A Co_C center in 4H-SiC (4H polytype, quasi-cubic (k) C site, charge -1, Co relaxed off the site, like an interstitial beside a vacancy, no free-carrier scattering, 1e20 defects/cm³, averaged over directions) was studied in PBEsol (partly with r²SCAN force constants) + T-matrix and Boltzmann transport (remark: the same calculation in r2SCAN missed its lab check on dopants that give free carriers; the defect's scattering is probably a little low; from a small supercell, whose images affect the defect strongly), where its relative decrease in lattice thermal conductivity κL at room temperature equals 69 % and its Δ(1/κ) at room temperature equals 5.3 m K/kW.